crystal  space group  functional  remark  result
SrPtO3  P6322  r2SCAN meta-GGA  -  D_calc 7.118 g/cc; average nearest-neighbor distance 2.134 Å; a 5.652 Å; lattice parameter c 5.577 Å; mean interatomic distance between platinum and its 6 nearest neighbouring atoms 2.034 Å
TiZnIn2  P4/mmm  rMS-RPBEl  doubtful  mean Fermi velocity ⟨v_F⟩ 6.163 10⁵ m/s